DFT results

Within DFT-r2SCAN, VPd9Cu2 (space group P4/mmm) is found to have a quadrupole coupling size (Cu) of 1.44 MHz and a highest NQR line (Cu) of 0.719 MHz.